Computed values

According to one-shot HSE06 on r²SCAN+rVV10 orbitals and geometries, a polar o-phase (Pca21) ZrO₂ (011) film with 8 layers of metal ions and vacuum on both sides (bulk P along [001], NH-substituted surfaces (3 O replaced per 38 Å² on each)) (remark: not checked against measurements; sensitive to the arrangement of H; the k-mesh can miss a band edge) has an electron affinity χ of the positively poled surface, referenced to the bulk conduction band minimum of 0.21 eV and a depth of the bulk conduction band minimum below the vacuum level of the negative polar face of 0.67 eV.
At the HSE06 on r²SCAN+rVV10 geometries level, an isolated slab of 4 cation layers cleaved from bulk rutile TiO₂ (P42/mnm) along the (110) plane (2×1 cell, 1 × (3 O replaced by 2 N) on each face per 38 Å² cell) (remark: not checked against measurements; the k-mesh can miss a band edge) shows an average bulk-based EA of the two surfaces of 3.84 eV.
At the r²SCAN+rVV10 level, an isolated slab with 8 metal-atom layers built from bulk P42/nmc HfO₂ in the (110) orientation (indexed with a = 3.6 Å, b = 3.6 Å, c = 5.2 Å, slab cell relaxed in plane, per-area values normalized to the as-cut area, no adsorbates) (remark: not checked against measurements; the k-mesh can miss a band edge) shows an electron affinity from the bulk band edge for the surface with the higher vacuum level of 3.24 eV and a χ (bulk CBM, lower-E_vac side) of 3.15 eV.
According to r²SCAN+rVV10, a polar o-phase (Pca21) Hf₀.₅Zr₀.₅O₂ (010) film with 2 layers of metal ions and vacuum on both sides (spontaneous polarization along c, Hf/Zr/Hf/Zr plane sequence, bare slab) (remark: not checked against measurements; it may have no barrier to the lower form; only metastable; the k-mesh can miss a band edge) has an electron affinity E_vac − E_C (avg. of both sides) of 3.23 eV.